hybrid DFT (HSE06) run on gallium nitride, complex of iron on the gallium site and the lithium interstitial, charge 0, spin 2, about Cs symmetry, nucleus: Ga with 4 N at 1.92 to 1.95 Å, 3.01 Å from the atom with the most spin (remark: the isotropic part lacks core polarization) finished: ⁶⁹Ga A-tensor eigenvalue of least magnitude = 6.93 MHz, ⁶⁹Ga A-tensor eigenvalue of intermediate magnitude = 7.88 MHz, ⁶⁹Ga principal hyperfine coupling constant (largest in magnitude) = 9.71 MHz